PbCo₄Fe₈Ge₃ (No. 215) | HISS | calculated bandgap: 0.00 eV
TaWV2C4 (C2/m) | HSE03 | calculated bandgap: 0.00 eV
InAg₂AsS₄ (No. 39) | mBEEF (remark: doubtful: the cells may differ in a second way, such as a distortion that only some of them made, so their differences needn't come from the stated change) | calculated bandgap: 1.87 eV
CdHgS2 (R3m), +0.75% biaxial strain in the (10-10) plane | ωB97X | calculated bandgap: 5.42 eV
Sc2TiO (P63/mmc) | HSE06 | calculated bandgap: 0.00 eV
La3Pt2O7 (I4/mmm), on the lattice of La3Ni2O7 | r2SCAN-L | calculated bandgap: 0.00 eV
Al₃CuIr₄ (No. 47) | HSE03 | calculated bandgap: 0.00 eV
Ni₅Ir (No. 12), under uniaxial strain of +0.8% in the [001] direction | PBEsol | calculated bandgap: 0.00 eV
InAg₂LiCl₆ (No. 146), with the lattice vectors of LiAg₂BiCl₆ | WC | calculated bandgap: 1.56 eV
Mg4WTe3O16 (C2), -3% biaxial strain in the (001) plane, other dimensions held | HSE06 | calculated bandgap: 4.51 eV
RhMn (Pm-3m) | LDA | calculated bandgap: 0.00 eV
C₄H₁₁NO₂Se (No. 31) | LDA | calculated bandgap: 4.21 eV